Computed values

[ωB97X-D3(BJ)] TaBr3F2 + HF → TaBr2F3 + HBr TS (protolysis, gas phase), singlet pathway: H-Br distance (forming bond) = 1.63 Å, H-Br Mayer bond order (forming bond) = 0.59
[ωB97X-D3(BJ)] gas-phase protonolysis TS for NbBr5 + (CH3)3CNH2 → Nb((CH3)3CNH)Br4 + HBr, singlet pathway: H-Br distance (forming bond) = 1.53 Å, H-Br Mayer bond order (forming bond) = 0.73
[ωB97X-D3(BJ)] the transition state of the gas-phase protolysis MoBr4 + H2O2 → Mo(OOH)Br3 + HBr, triplet path: H-Br distance (forming bond) = 1.58 Å, H-Br Mayer bond order (forming bond) = 0.66